Compound	Space group	Functional	Remark	Energy of mixing from TaSnSe4 and TaHfSe4 in the P2/m structure [meV/atom]
Ta2HfSnSe8	C2/m	rVV10	doubtful: the cell and its end members may not have kept one structure	11.61